Calculated properties

r²SCAN+rVV10 gives the reaction N-H* + N-Zr(NMe2)3* → (N)2Zr(NMe2)2* + HNMe2 (later ligand exchange; following N-H* + Zr(NMe2)4 → N-Zr(NMe2)3* + HNMe2; the grafted Zr is bonded to one NH and one NH2 of the surface) on β-Si3N4(0001) terminated with 6.0 NH2 and 6.0 NH groups per nm² (1.50 nm² surface cell) (remark: may be largely strain) a vacuum-referenced highest occupied level of the reacted slab once any volatile product has desorbed of -4.49 eV, a vacuum-aligned lowest empty level of the slab after reaction and purge of any gaseous product of -1.05 eV and a Δμ_z per cell (z outward, surface after the step minus surface before, any gaseous product removed) of 0.00 e Å. DFT-PBEsol predicts that off-center Cl on Pt's site in PtSi in Pnma (remark: not checked against measurements; the crystal distorts easily, so it may depend on the cell) has a formation energy above that of the most favorable Cl site, at the Pt-rich extreme where the formation energy of a native defect falls to zero of 1.27 eV and a formation energy relative to the most stable Cl site, at the midpoint of the chemical potential range of 0.31 eV. transition-state theory on PBEsol with r²SCAN+rVV10's prefactor gives the Ni adatom on single-layer 1T-PtSe2 (remark: the same calculation in r2SCAN+rVV10 missed its lab check on barriers) a jump rate per path along the easiest diffusion direction at 25 °C of 23000 s⁻¹, a jump rate per path along the easiest diffusion direction at 100 °C of 1.1e+06 s⁻¹, a jump rate per path along the easiest diffusion direction at 250 °C of 8.9e+07 s⁻¹ and a jump rate per path along the easiest diffusion direction at 400 °C of 1e+09 s⁻¹. DFT-r2SCAN predicts that RuSi (ruthenium monosilicide) in #221 (relaxed [100] tensile loading at a fixed hydrostatic pressure of 8 GPa, with the pressurized crystal as the stress and strain reference) has a minimum eigenvalue of the acoustic tensor at 7.5% tensile strain of 56.0 GPa and a minimum eigenvalue of the acoustic tensor at 8.8% tensile strain of 48.0 GPa. DD-PBE0 on HSE06 geometries predicts that a Cu–Ga defect pair (Cu_i–Ga_Si) in α-quartz silica in #154 (charge -1, spin 1/2, about C1 symmetry, nucleus: O with 1 Si at 1.60 Å, 1 Ga at 1.85 Å and 1 Cu at 1.96 Å, 1.96 Å from the atom with the most spin) (remark: this charge is never the stable one; the sign means little, as η is near 1) has an electric quadrupole interaction constant eQV_zz/h of O-17 of -4.26 MHz. PBEsol on r²SCAN+rVV10 geometries predicts that the (11-20)-oriented 180° domain wall in Al0.583Lu0.417N with the wurtzite structure (inversion domain boundary of armchair type, one random atomic arrangement on 240 sites, no configurational averaging) (remark: not checked against measurements) has a DW energy of 180 mJ/m² and an average domain wall migration barrier per unit area for a one-step advance of a flat wall of 153 mJ/m². DFT-HSE06 predicts that Sr-doped monoclinic Hf0.5Zr0.5O2 (P21/c) with 3.12% of cation sites doped, charge-compensating O vacancies on 1.56% of O sites and uncompensated O vacancies on a further 1.56% (fully relaxed, single Zr16Hf15SrO62 SQS) (remark: not checked against measurements) has a calculated bandgap (counting any defect levels) of 1.98 eV. PBEsol ΔSCF on r²SCAN geometries predicts that a Te–Te defect pair (Te_Si–Te_Si) in diamond cubic silicon (charge 0, atom: Te with 6 Si at 2.58 to 3.30 Å and 1 Te at 3.32 Å, part of the defect) (remark: such values missed their lab check, which had only other elements; one k-point can split like atoms by about 0.3 eV; less sure, as charge may have moved towards the hole) has a Te 3d BE shift referenced to the tellurium-on-silicon defect with charge +2 of -1.93 eV. B3LYP-D4/C-PCM with 12 explicit outer waters predicts that the [WO(C4H4O6)(OH)(H2O)] species in an aqueous medium (square pyramidal, doublet, ligand bound by 1 alcohol O and 1 carboxyl O, protonated at alcohol O and carboxyl O; ligand, in any protonation state: L-tartrate) has a number of H-bonds accepted by the solute from the outer waters of 5. r²SCAN+rVV10 gives a short-circuited Ru(0001)/ZrO2(111)/Ru(0001) capacitor with a polar Pca2_1 film (6 cation planes thick, hcp Ru strained to fit the film, abrupt single-domain model, polarization counted from cubic fluorite, polarized from bottom to top, with one O vacancy just above cation plane 1 from the bottom (by its place in the cubic fluorite), on a site that is fourfold in the bulk, one per 46 Å², neutral cell, planes counted from the interface that the polarization points away from) (remark: not checked against measurements) a layer-resolved density of states at E_F for cation layer 1 of 0.10 per eV per cation, a layer-resolved density of states at E_F for cation layer 2 of 0.0059 per eV per cation, a layer-resolved density of states at E_F for cation layer 3 of 0.00037 per eV per cation, a layer-resolved density of states at E_F for cation layer 4 of 0.00035 per eV per cation, a layer-resolved density of states at E_F for cation layer 5 of 0.0061 per eV per cation and a layer-resolved density of states at E_F for cation layer 6 of 0.12 per eV per cation. ωB97X-D3(BJ) predicts that the reactant complex of the gas-phase abstraction Ni(tmeda)Cl2 + NH2 → Ni(CH3N(CH2)CH2CH2N(CH3)CH3)Cl2 + NH3 (doublet; tmeda: tetramethylethylenediamine) (remark: spin-contaminated) has a ΔS(298 K, 1 bar) relative to separated reactants of -165.8 J/(mol K), a d(Ni–N) of the additional bond between the reactants of 1.98 Å, a Mayer bond order (MBO) of the additional Ni–N bond linking the reactants of 0.67, a q_Hirshfeld (first reactant fragment) of -0.02 e and a net spin population on the first reactant fragment of 1.59. DFT-r2SCAN gives P on Si's site in Si2N2O in Cmc21 (net spin 0 μB at charge -1 and 1 μB at charge -2) (remark: it has rearranged away from the named sites; one charge is never the lowest (negative U); other motions may carry the capture; from an extrapolated curve; such barriers missed their lab check, and real ones can be far lower) a Marcus barrier for hole capture in charge state -2 of 1.28 eV. DFT-r2SCAN gives Ce substituting for Sr (Ce_Sr) in Aurivillius-phase strontium bismuth tantalate in #36 a Bader charge on Ce for defect charge state q = +2 of 2.41 e and a Bader charge on Ce for defect charge state q = +1 of 2.17 e. PBEsol on HSE06 geometries gives a H–Ti defect pair (H_i–Ti_Al) in wurtzite aluminum nitride in #186 (charge -2, spin 1, about Cs symmetry, nucleus: Ti with 1 H at 1.76 Å and 4 N at 2.11 to 2.19 Å, part of the defect and with the most spin) (remark: transition-metal guests' couplings missed their lab check; much of the isotropic part may be the PAW potential's error; the orbital term is left out, and may be large) a ⁴⁷Ti isotropic hyperfine coupling constant of 21.7 MHz. RPBE on r²SCAN geometries predicts that Ga diffusing by the vacancy mechanism in Al3Ni2 in #164 (substitutional on the Ni site, paired with V_Ni) (remark: not checked against measurements) has a solute–vacancy binding energy (positive = attractive) of 0.18 eV. ωB97X-D3(BJ) predicts that the gas-phase protolysis MoF5 + HN(CH3)2 → Mo(N(CH3)2)F4 + HF has a Δ‡S at 298 K and 1 bar (doublet PES, referenced to separated reactants) of -176.7 J/(mol K) and a ZPE contribution to ΔH‡ relative to the separated reactants on the doublet surface of -1.5 kJ mol⁻¹. r²SCAN with half a core hole gives an O atom (neighbours Ga at 1.88 Å (which has 4 O), In at 2.07 Å (4 O), Zn at 2.09 Å (4 O), Ga at 2.11 Å (5 O); 2.47 Å from the defect) at an O vacancy (charge +2; the missing O was bonded to 2 In, 1 Ga and 1 Zn; nearest metals Ga at 2.1 Å, In at 2.3 Å, Zn at 2.6 Å, In at 3.1 Å and Zn at 3.3 Å) in amorphous In-Ga-Zn-O (In:Ga:Zn = 1:2:1) (1 eV smearing, energy calibration from the experimental ZnO peak position) (remark: not checked against measurements; a learned potential made the glass) an O K-edge absorption intensity at the top of peak 1 of 4 (as a cross section) of 1.20 Mb, a σ_peak (O K-edge, 2nd of 4 peaks) of 1.14 Mb, a σ_abs at the 3rd of 4 O K-edge peaks of 0.71 Mb and an O K-edge XAS intensity at the top of peak 4 of 4 (as a cross section) of 0.42 Mb. ωB97X-D3(BJ) gives the gas-phase protolysis SiCl(CH3)3 + CH3C(O)OH → Si(CH3)3(OC(CH3)(O)) + HCl an entropy change from separated reactants to the transition state on the singlet potential energy surface at 298 K and 1 bar of -179.2 J/(mol K) and a zero-point energy correction to the activation enthalpy from separated reactants (singlet pathway) of 3.5 kJ mol⁻¹. r²SCAN+rVV10 predicts that the band of the twist of SiH2 bonded to N and O (mixed with the C-C stretch of CH3 bonded to C; one mode per cell) at the reacting site before the step O-SiH2(NHtBu)* + H2O → O-SiH2(OH)* + tBuNH2 (earlier: SiH2(NHtBu)2 binds at O-H and loses NHtBu as tBuNH2) on a-InGaZnO4 (6.9 OH/nm²) (1.2 nm² supercell) (remark: not checked against measurements; one small patch, and a learned potential made the glass) has an IR intensity per cell with the field normal to the surface of 0.5 km/mol. DFT-HSE06 predicts that Pt in an interstitial position (Pt_i) in corundum (aluminum oxide) (charge -1, spin 1/2, about C1 symmetry, nucleus: O with 3 Al at 1.81 to 1.99 Å and 1 Pt at 2.15 Å, 2.15 Å from the atom with the most spin) (remark: this charge is never the stable one) has an isotropic hyperfine interaction with the oxygen-17 nucleus of -116 MHz, a ¹⁷O dipolar hyperfine coupling T (A∥ = a_iso + 2T) of -25.9 MHz, an electric quadrupole interaction constant eQV_zz/h of O-17 of 2.76 MHz, a η_EFG of 0.71, a Voronoi spin population of the atom of 0.150 electrons and a s-projected spin magnetization within the atom's PAW sphere of 0.013 electrons. optB88-vdW//rev-vdW-DF2 predicts that the reaction 1/2 [Cu(Me-amd)]2(g) + 7/6 [AlCl3]2(g) + 7/2 H2(g) → CuAl2(s) + 1/3 AlH2(Me-amd)(g) + 2/3 CH3CHNCH3(g) + 2/3 HCN(g) + 7 HCl(g) (Me-amd: N,N'-dimethylacetamidinate) (remark: this method missed its lab check, putting depositions too far uphill) has a reaction energy without zero-point or thermal corrections of 9.17 eV, a free energy change of the reaction at 200 °C, 1 bar of each gas of 6.28 eV, a free energy change of the reaction at 300 °C, 1 bar of each gas of 5.72 eV and a free energy change of the reaction at 400 °C, 1 bar of each gas of 5.17 eV. PBEsol on HSE06 geometries gives C substituting for O (C_O) in hexagonal lanthana in #164 (0 charge state, S = 1, 6-fold coordinated O site, average O–La bond length 2.73 Å, near-C2h symmetry) (remark: such values missed their lab check; not corrected for spin contamination; values under 150 MHz may be the supercell's) a ZFS parameter D (spin-spin only) of 16023 MHz and an absolute value of the rhombic ZFS parameter E (spin-spin part) of 76 MHz. DD-PBE0 + transition-state theory with r²SCAN prefactors gives oxygen vacancy in amorphous mixed In–Ga oxide, metal ratio In:Ga = 3:1 (N = 180 atoms, sample 5) (remark: a learned potential made the glass; not checked against measurements; corrected for the glass's own relaxation) a log10 of the defect diffusion coefficient in cm²/s for charge state +2 at 100 °C of -21.2 and a log10 of the defect diffusion coefficient in cm²/s for charge state +2 at 200 °C of -17.0. r²SCAN+rVV10 gives the ligand transfer F* + SiHCl(CH3)2 → H* + SiFCl(CH3)2, which hands H to a top La atom (originally bonded to 9 F) on LaF3(0001) facet (surface unit cell of 1.33 nm²) (remark: the saddle covers only a later part of the step) a QTAIM charge of the reacting F atom in the transition state of -0.89 e, a QTAIM charge of the reacting Si atom in the transition state of 3.04 e and a QTAIM charge of the reacting H atom in the transition state of -0.61 e. DFT-HSE06 gives a Sc–O defect pair (Sc_Si–O_C) in 4H-silicon carbide (energetically preferred configuration in each charge state) (remark: not checked against measurements) a lowest eigenvalue of the elastic dipole tensor in charge state -1, with the Fermi level at the VBM (positive for lattice expansion) of 7.6 eV, a middle of the three eigenvalues of the elastic dipole P, charge state q = -1, Fermi level pinned at the VBM, P > 0 for expansion of 9.8 eV and an elastic dipole tensor, max. principal value (q = -1, E_F at VBM, > 0 for expansion) of 30.8 eV. LAK on r²SCAN geometries gives an O atom (bonded to 3 Ga at 1.82 to 1.88 Å) in amorphous In-Ga-Zn-O (In:Ga:Zn = 1:4:1) (melt-quench model no. 4, without defects) (remark: such values missed their lab check; a learned potential made the glass) a ¹⁷O quadrupolar coupling constant C_Q of 4.78 MHz. DFT-HSE06 gives a Si vacancy near the interface of HfO2 on Si(001) (1.7 Å into the Si from interface 1, the upper (001) face of Si against HfO2, at a site bonded to 4 Si) (remark: one site in one model; shallow levels aren't counted; the defect moves or rebonds away from this site; includes a wider rearrangement of the stack) a stable charge q with the Fermi energy at the bottom of the Si conduction band of 0.00 e. DFT-r2SCAN predicts that nickel interstitial in hydrogenated SiCN glass, 21 at.% hydrogen (+1 charge state, average over supercells) (remark: the glass is a bond-switching model; the guest binds to a flaw of the glass in some cells) has a Ni Bader charge, initial configuration of migration of 0.32 e, a total magnetisation at the starting point of the migration path of 1 μB, a nearest-neighbor distance of Ni in the initial state of migration of 1.76 Å and a distortion energy of the amorphous matrix in the initial state of migration of 1.10 eV. binary-encounter-Bethe (BEB) theory on Hartree-Fock orbitals with an ωB97M-V threshold gives gaseous BCl2(NiPr2) (name: dichloro(diisopropylamino)borane) (remark: not checked against measurements) a total electron impact ionisation cross-section at 70 eV of 24.8 Å², a total electron impact ionisation cross-section at 100 eV of 24.2 Å², a total electron impact ionisation cross-section at 200 eV of 19.2 Å², a total electron impact ionisation cross-section at 500 eV of 11.2 Å² and a total electron impact ionisation cross-section at 1000 eV of 6.80 Å². transition-state theory on PBEsol gives a single Ru adatom on Cu(111) with Cr in a quarter of its top layer (remark: not checked against measurements; the search for paths was incomplete; a lower route may have been missed; the program warned about an electronic state; functionals disagree on its spin; the added element's arrangement is assumed; the prefactor is assumed, and may be tenfold off) an exchange rate per path with a surface atom at 25 °C of 1.1e-11 s⁻¹, an exchange rate per path with a surface atom at 100 °C of 5e-07 s⁻¹, an exchange rate per path with a surface atom at 250 °C of 0.10 s⁻¹ and an exchange rate per path with a surface atom at 400 °C of 91 s⁻¹. rev-vdW-DF2//r²SCAN+rVV10 predicts that the etch step (*Ge)2(*GeH)Ge(OH) + H2O(g) → (*Ge)(*GeH)Ge(OH)2 + *GeH (H2O breaking the Ge-Ge back bond) on (100)-oriented germanium (2×1 surface, 1 OH + 1 H on each dimer, all OH on one side of the dimer row) (reacting Ge with initial Ge–O 1.80 Å and Ge–Ge 2.44, 2.45, 2.52 Å, 2.45 Å bond cleaved, 1.28 nm² supercell) (remark: not checked against measurements) has an adsorption energy ΔE_ads of the unreacted species (more negative = more strongly bound) of -0.69 eV and a reaction energy from separated reactants to product of 0.20 eV. LAK on r²SCAN geometries predicts that an O atom (bonded to 2 In and 2 Zn at 1.99 to 2.31 Å) in amorphous In-Ga-Zn-O (In:Ga:Zn = 5:1:3) (melt-quench model no. 6, without defects) (remark: such values missed their lab check; a learned potential made the glass; the sign means little, as η is near 1) has a ¹⁷O quadrupolar coupling constant C_Q of -2.59 MHz.